formula, space group, method, volume-normalized absorption cross section of a small nanosphere in water (400–700 nm) [μm²/μm³], volume-normalized absorption cross section of a small nanosphere in water (700–1350 nm) [μm²/μm³]
CaLaZn₂Si₂, "P-3m1, #164", r²SCAN, 14, 4.0
Li₂IrPtCd₂In₂, "P-4m2, #115", r²SCAN, 29, 3.3
AgGa₃Sn, "P2₁/m, #11", r²SCAN, 7.9, 2.1
NdAg₂Ge₂, "I4/mmm, #139", r²SCAN, 17, 6.3
La₂YMgN, "P4/mmm, #123", r²SCAN+rVV10, 25, 7.6
CaSc3S4, Cmmm, r²SCAN, 38, 12
La₂Rh₄GeSi₃, "P-4m2, #115", r²SCAN, 20, 6.0
Y₂MnCuC, "P4/mmm, #123", r²SCAN, 19, 8.6